tantalum titanium carbide (TaTi₄C₅) (space group I4/m), (0 0 1) slab, thickness t = 4.3 Å | r2SCAN+SOC (remark: doubtful: it includes the strain energy of another functional's geometry) | specific surface energy 1.97 J m⁻²
ordered Mg₀.₅Cd₀.₅O (space group Pmmn), neutral missing O atom (VO) (next to 4 Cd and 2 Mg), 32-atom cell, chemical potentials of the pure elements | DFT (PBEsol) | formation energy E_f 3.50 eV
NaTeAsO₅ (space group P1̄) | MACE-MPA-0 (machine-learned potential) | VRH shear modulus G 20.69 GPa | modulus of elasticity (Hill average) 50.71 GPa | ω_max(Γ) of the simulation cell 844.9 cm^-1 | Poisson's ratio (Voigt–Reuss–Hill average) 0.225 | longitudinal sound speed in the polycrystalline material 3.749 km s⁻¹ | vt (polycrystal) 2.232 km s⁻¹
SnZrGe₂O₇ (space group C2) | HSE06 hybrid DFT | calculated widest gap in the density of states around EF 4.094 eV | calculated electronic gap between occupied and empty levels 4.094 eV
Zr-Ta-Rh compound Zr₂Ta₂Rh (space group I4/mmm) | r2SCAN+D3(BJ) (remark: doubtful: it includes the strain energy of another functional's geometry) | ΔHf -0.34 eV atom⁻¹
SrZn2F6 (space group P-31m), neutral Zn vacancy, 27-atom cell, from the pure elements | DFT (PBEsol) | formation energy E_f 7.86 eV
Mo-Rh-Co compound MoRh₂Co (space group I4/mmm), (1 0 0) slab, thickness t = 5.6 Å | r2SCAN meta-GGA | specific surface energy 2.90 J m⁻²
hafnium selenide (HfSe₅) (space group Cmcm), two-dimensional crystal, 1L | BEEF-vdW | ΔHf -0.60 eV atom⁻¹
ordered Mg₀.₄Zn₀.₆S₀.₈Se₀.₂ (space group Imm2), neutral missing S atom (VS) (site 4 of 4), 30-atom simulation cell | DFT (PBEsol) | calculated widest gap in the density of states around EF 1.921 eV | calculated electronic gap between occupied and empty levels 1.921 eV
scheelite hafnium germanate, Au on the Ge site (AuGe), 1/4 substitution | DFT (PBEsol) | energy of substitution 7.10 eV
silver gold telluride (AgAuTe) (space group C2/m) | HSE06 hybrid DFT | electronic density of states near the Fermi level (within about 0.2 eV) 0.115 states/eV per atom
2H-ScCuO₂, Ca on the Sc site (CaSc), 1/8 substitution | SevenNet-l3i5 (machine-learned potential) | energy of substitution 2.06 eV
hafnium titanium germanide (HfTiGe) (space group I4/mmm), neutral B at an interstitial site (Bᵢ), 30-atom simulation cell | DFT (PBEsol) | electronic density of states near the Fermi level (within about 0.4 eV) 0.729 states/eV per atom
lanthanum cobalt palladium antimonide (LaCoPdSb₂) (space group P4/nmm) | r2SCAN+rVV10 | cell volume per atom 20.8 Å³/atom
Na₂H₄AlO₄Cl (space group P4/nmm), neutral missing Al atom (VAl), 48-atom simulation cell | TM | net μ_spin per cell 1 μB | largest local magnetic moment (spin contribution) 0.392 μB
titanium rhodium silicide (Ti₂Rh₅Si) (space group Pbam), Ta on the Ti site (TaTi), 25% Ta doping | rev-vdW-DF2 | electronic density of states near the Fermi level (within about 0.4 eV) 0.353 states/eV per atom